Simulation summary

Q: What does hybrid DFT (HSE06) give for BiAsO4 in I41/amd (remark: doubtful: two programs disagree under PBEsol)?
A: The mean distance from the As site to its 4 nearest neighbours is 1.696 Å.

Q: What does DFT (r2SCAN) give for In2Ga2Al2AsN5 in C2, No. 5?
A: The mean distance from the As site to its 4 nearest neighbours is 2.376 Å.